At the r²SCAN+rVV10 level, melt-quenched amorphous Si24C52N14O10 (2.413 g/cc) (remark: a learned potential made the glass) shows an elastic modulus of 183.995 GPa, a mean coordination number of 3.173, a mean nearest-neighbour bond distance of 1.642 Å, a formation energy of -0.300 eV/atom and a pressure of -2.302 GPa.